Calculated properties

r2SCAN+rVV10 gives LaRu2Si (lanthanum ruthenium silicide) (Cmcm) a near-Fermi-level density of states (DOS, window half-width ≈ 0.2 eV) of 0.566 states/eV per atom.

DFT (PBEsol) predicts that Hf3TiRu2 intermetallic (Amm2) has a near-Fermi-level density of states (DOS, window half-width ≈ 0.2 eV) of 0.981 states/eV per atom.

hybrid DFT (HSE06) predicts that In2B2As3Sb (Fmm2) (external pressure of 2 GPa) has a near-Fermi-level density of states (DOS, window half-width ≈ 0.2 eV) of 0.009 states/eV per atom.

optB88-vdW gives TiWPt2Al4 intermetallic (Pmm2) ((001) in-plane biaxial strain of -1%) a near-Fermi-level density of states (DOS, window half-width ≈ 0.2 eV) of 0.506 states/eV per atom.